First-principles data

crystal, space group, system, theory, result
GaVO₄, No. 12, -, HSE, theoretical smallest direct gap 3.988 eV
LaYOs₄, No. 216, "strontium incorporated on the yttrium sublattice (Sr_Y), 1 out of 4", GGA-PBEsol, density of states within about 0.4 eV of the Fermi level 1.109 states/eV per atom